DFT results

[GGA-PBEsol] Sr2Ca [#139], (110) slab, 8.7 Å slab: surface formation energy = 0.41 J/m^2
[HSE06] HfZrTi2N4 [#99], (110) slab, 11.0 Å slab (remark: doubtful: it includes the strain energy of another functional's geometry): surface formation energy = 1.33 J/m^2